DFT results

compound & case & functional & remark & calculated mean energy of the Se p level in the gap (above the valence band edge) [eV] & calculated bottom of the Se p level in the gap (above the valence band edge) [eV] & calculated top of the Se p level in the gap (above the valence band edge) [eV] & occupancy f of the Se-p gap level [%] & share on Se of the Se p level in the gap [%] \\
\hline
InGaZnO$_4$ (space group R3m) doped with 3.1×10²¹ cm⁻³ Se on 6.25% of the O sites & crystal with Ga and Zn in separate layers, periodic array of neutral dopants, site beside 1 Ga and 3 Zn, at the undoped r2SCAN lattice, site symmetry 3m, no spin-orbit coupling & TASK on r²SCAN geometries & not checked against measurements; another form is close in energy, and other methods may prefer it; the valence band edge is ill-defined & 0.15 & -0.32 & 0.65 & 100 & 31 \\
O-site-doped ZnO (P63mc, [Se]/([Se]+[O]) = 6.25%, N_Se = 2.6×10²¹ cm⁻³) & periodic charge-neutral doping, pristine r2SCAN lattice constants, SOC not included & r2SCAN & not checked against measurements; the valence band edge is ill-defined & 0.26 & -0.10 & 0.66 & 100 & 30 \\